DFT (r2SCAN) run on Ba2Au4ZnSi3 (P-4m2) finished: Si 3p orbital occupancy per atom = 3.4, centre of gravity of the occupied Si 3p states with respect to the Fermi energy = -3.05 eV
r2SCAN+rVV10 run on Ba2Rh3PdBi4 (P-4m2) finished: Ba 5p orbital occupancy per atom = 6.0, centre of gravity of the occupied Ba 5p states with respect to the Fermi energy = -13.54 eV, Rh 4d orbital occupancy per atom = 8.6, centre of gravity of the occupied Rh 4d states with respect to the Fermi energy = -2.03 eV, Pd 4d orbital occupancy per atom = 9.4, centre of gravity of the occupied Pd 4d states with respect to the Fermi energy = -3.00 eV